Calculated properties

formula & symmetry & system & method & remark & result \\
\hline
NiAuTe & P4/nmm & - & DFT (r2SCAN) & - & E$_{f}$ 0.0 eV/atom \\
monoclinic Au$_{2}$Ag$_{2}$In & C2/m & - & r2SCAN+SOC & - & mean density of states in a window of roughly ±0.2 eV centred on E$_{F}$ 0.273 states/eV per atom \\
tetragonal Sc$_{5}$Co$_{4}$Ni & P4/mmm & under uniaxial strain of +2.4% in the [100] direction, other dimensions fixed & DFT (PBEsol) & - & net magnetic moment μ 0.1 μ_B/atom \\
rhombohedral CsC$_{2}$N$_{2}$Br & R-3m & - & WC & without LO-TO splitting & ω$_{max}$(Γ) 2100 cm-1 \\